Calculated properties

MS-PBEl predicts that a (001)-oriented surface of orthorhombic Y2AgSe (space group Cmcm) (6.2 Å thick) has a near-Fermi-level density of states (DOS, window half-width ≈ 0.2 eV) of 0.771 states/eV per atom. HSE predicts that a film, in (110) orientation, of NbPd2 (thickness ≈ 9 Å) has a near-Fermi-level density of states (DOS, window half-width ≈ 0.2 eV) of 0.506 states/eV per atom. r²SCAN gives a (110)-oriented surface of tetragonal TaNbCrRu (space group P4mm) (10.9 Å thick) (remark: doubtful: the cells may be in different spin or electronic states, so their differences needn't come from the stated change) a near-Fermi-level density of states (DOS, window half-width ≈ 0.2 eV) of 0.864 states/eV per atom. r²SCAN predicts that a (110)-oriented surface of cubic TaTcIrAl (space group F-43m) (6.5 Å thick) has a near-Fermi-level density of states (DOS, window half-width ≈ 0.2 eV) of 0.681 states/eV per atom. HSE gives a (11-20)-oriented surface of trigonal HfTaCN (space group P3m1) (7.7 Å thick) a near-Fermi-level density of states (DOS, window half-width ≈ 0.2 eV) of 0.338 states/eV per atom. r²SCAN gives a (101)-oriented surface of tetragonal Ti2VGe2 (space group P4/mbm) (9.3 Å thick) a near-Fermi-level density of states (DOS, window half-width ≈ 0.2 eV) of 0.677 states/eV per atom. HSE predicts that hexagonal Ti4InBiN2 (space group P-6m2) has a near-Fermi-level density of states (DOS, window half-width ≈ 0.2 eV) of 0.457 states/eV per atom. GGA-PBEsol gives orthorhombic BiSb3Te6 (space group Imm2) a near-Fermi-level density of states (DOS, window half-width ≈ 0.2 eV) of 0.662 states/eV per atom.